Calculated properties

Task: estimate the PBEsol result for a (100) film of Y2Mo2Ge2C (about 9 Å thick (on the ordered crystal's own axes)).
Answer: theoretical band gap E$_{g}$ 0.00 eV

Q: What does PBEsol give for silicon phosphide [Pnnm]?
A: The threshold energy for strong absorption (10 per micrometer) is 1.575 eV, the reflectivity R(λ = 589 nm) is 43.38 %, the n(589 nm) is 4.445, the 589 nm extinction coefficient is 1.324, the n(193 nm) is 1.344 and the 193 nm extinction coefficient is 2.640.

Q: What does PBEsol give for BaCa2Au2 [Cmc21] (remark: doubtful)?
A: The electronic DOS in a window of about ±0.2 eV centered on the Fermi energy is 0.741 states/eV per atom.

Task: estimate the vdW-DF2 result for a P substitutional on As in Sc$_{8}$CAs$_{3}$S$_{3}$ [R-3m] (1 out of 6).
Answer: electronic DOS in a window of about ±0.4 eV centered on the Fermi energy 0.555 states/eV per atom

Task: estimate the HSE06 result for neutral H in an interstitial position in AgAl$_{7}$ [R-3m] (simulation box of 32 atoms).
Answer: electronic DOS in a window of about ±0.4 eV centered on the Fermi energy 0.297 states/eV per atom

Task: estimate the r2SCAN+rVV10 result for a Si substitutional on Al in MnCo$_{2}$Al [Fm-3m] (1 out of 8).
Answer: electronic DOS in a window of about ±0.4 eV centered on the Fermi energy 0.612 states/eV per atom, spin polarisation near the Fermi level 36.65 %, net spin magnetization integrated over the cell 33.58 μ_B and maximum site-projected spin moment 3.034 μ_B

Q: What does PBEsol give for cubic potassium hexafluorogermanate?
A: The formation energy from the elements is -2.78 eV/atom.
In experiments on K2GeF6 (P-3m1), the formation enthalpy is -2603 kJ/mol (298 K).

Task: estimate the PBEsol result for BaCoAuP [P4/nmm].
Answer: lattice parameter a 3.806 Å, cell parameter along the c axis 11.39 Å, calculated density 8.541 g/cc, mean nearest-neighbour distance 2.585 Å and shortest interatomic distance 2.211 Å

Task: estimate the HSE06 result for the TiIrPdCu(1 1 0) surface [F-43m] (d$_{slab}$ = 4.3 Å).
Answer: theoretical band gap E$_{g}$ 0.00 eV

Task: estimate the HISS+SOC result for the strontium arsenide(0 1 0) surface [Immm] (d$_{slab}$ = 11.9 Å).
Answer: ionization energy 3.41 eV

Task: estimate the v2-sregTM result for a (110)-cut slab of CrRuIrGa (~10 Å thick) (remark: not the ground state).
Answer: workfunction 4.70 eV

Q: What does PET-OMAD-S (machine-learned potential) give for BaYAg$_{2}$ [P4/mmm]?
A: The Voigt–Reuss–Hill shear modulus is 17.48 GPa, the Hill-averaged Young's modulus is 45.90 GPa, the stiffness matrix element C11 is 60.21 GPa, the stiffness matrix element C12 is 31.53 GPa, the stiffness matrix element C13 is 28.82 GPa and the stiffness matrix element C33 is 70.02 GPa.

Q: What does optB88-vdW give for Ca$_{3}$Zn$_{2}$Cd$_{2}$ [Immm]?
A: The atomic volume is 25.3 Å3/atom.

Q: What does LDA give for Y$_{3}$InN$_{2}$ [P6$_{3}$/mmc]?
A: The electronic DOS in a window of about ±0.4 eV centered on the Fermi energy is 0.434 states/eV per atom.

Task: estimate the r2SCAN result for Nb$_{4}$InC$_{2}$Bi [P-6m2].
Answer: lattice parameter a 3.292 Å, cell parameter along the c axis 13.91 Å, calculated density 9.154 g/cc, mean nearest-neighbour distance 2.412 Å and shortest interatomic distance 2.207 Å

Q: What does r2SCAN give for a neutral C vacancy (next to 2 Nb, 3 Ta and 1 V) in Ta3NbV2C3 [Cm] (27-atom cell, from the pure elements)?
A: The ΔE$_{f}$ is 2.93 eV.